{"compound": "ferroelectric Pca2_1 Hf0.5Zr0.5O2(001) film sandwiched between Mo(110) electrodes under short-circuit conditions", "system": "ordered-alloy slab of 8 cation planes, bcc Mo strained to fit the slab, abrupt single-domain approximation, all terminating cations at the upper interface exchanged for La with 1/2 O taken out there for each, downward polarization with respect to cubic fluorite", "method": "LDA on r2SCAN+rVV10 geometries", "remark": "the same calculation in HSE06 missed its lab check", "n-type SBH (polarization away from the interface) [eV]": 1.91, "n-type SBH (polarization into the interface) [eV]": 1.15, "hole barrier height for polarization directed away from the interface [eV]": 2.08, "hole injection barrier at the electrode to which the polarization points [eV]": 2.84}
{"compound": "1T-PtSe2-monolayer-supported Mo2 cluster", "system": "best structure from the search, no reaction with the substrate", "method": "GGA-PBEsol", "remark": "the same calculation in r2SCAN+rVV10 missed its lab check; rests on an intact structure that is metastable against reacting with the surface; the program warned about an electronic state", "binding energy per atom relative to isolated adatoms (positive = bound) [eV]": 0.89, "E_detach (one atom to an isolated adatom) [eV]": 1.78}
{"compound": "amorphous In-Ga-Zn oxide (In:Ga:Zn = 2:2:1)", "system": "O atom (bonded to 4 In at 2.18 to 2.27 Å), defect-free, quenched sample 8", "method": "LAK on r2SCAN geometries", "remark": "such values missed their lab check; a learned potential made the glass", "nuclear quadrupole coupling constant C_Q of ¹⁷O [MHz]": -0.97}
{"compound": "an isolated pair of neutral As and Mo atoms", "system": "lowest electronic state found, head-on collision, by centre-of-mass energy", "method": "scalar-relativistic LDA", "remark": "not checked against measurements", "r_min at 1000 eV [Å]": 0.620, "r_min at 3000 eV [Å]": 0.4459}